Computed values

According to WC, trigonal Mg5SrAs4 [#164] (on the lattice of SrMg5P4) has a calculated smallest direct gap of 1.498 eV. At the WC level, monoclinic AgLiP2 [#12] shows a calculated band gap of 0.00 eV.